## C16H14N2O4Zn (space group P-1, no. 2)
hybrid DFT (HSE06) results
computed minimum direct energy gap: 4.53 eV
computed band gap with SOC: 4.50 eV

## CeO(SeO4) (space group C2/c, no. 15)
hybrid DFT (HSE06) results
computed minimum direct energy gap: 3.77 eV
computed band gap with SOC: 3.68 eV
computed Eg^dir (with SOC): 3.68 eV

## ErPN2 (space group P2_1/m, no. 11)
hybrid DFT (HSE06) results
remark: 4f levels left out
computed minimum direct energy gap: 1.04 eV

## Sr8AuSb5 (space group I-4, no. 82)
r2SCAN+rVV10 results
computed minimum direct energy gap: 1.14 eV
computed band gap with SOC: 0.68 eV

## Rb2CuV2O4(PO4)2 (space group P21/c)
DFT (r2SCAN) results
computed minimum direct energy gap: 2.23 eV

## Ba3CaGe2O6 (space group P-3m1, no. 164)
hybrid DFT (HSE06) results
computed minimum direct energy gap: 3.11 eV
computed band gap with SOC: 3.00 eV

## C7H14AgF3O3S4Si (space group P21)
hybrid DFT (HSE06) results
computed minimum direct energy gap: 4.71 eV
computed band gap with SOC: 4.70 eV

## OsBr6F2 (space group P21/c)
hybrid DFT (HSE06) results
computed minimum direct energy gap: 1.82 eV

## NaV2SbO8 (space group C2/m, no. 12)
hybrid DFT (HSE06) results
computed minimum direct energy gap: 4.54 eV
computed band gap with SOC: 4.24 eV
computed Eg^dir (with SOC): 4.54 eV

## C11H15N5O3S (space group P21)
hybrid DFT (HSE06) results
computed minimum direct energy gap: 4.17 eV
computed band gap with SOC: 4.14 eV

## BaYb6Si7O24 (space group P21/m)
hybrid DFT (HSE06) results
computed minimum direct energy gap: 4.84 eV

## Zn2FeTa2O8 (space group C2/c, no. 15)
r2SCAN+U results
computed minimum direct energy gap: 2.63 eV
computed band gap with SOC: 2.57 eV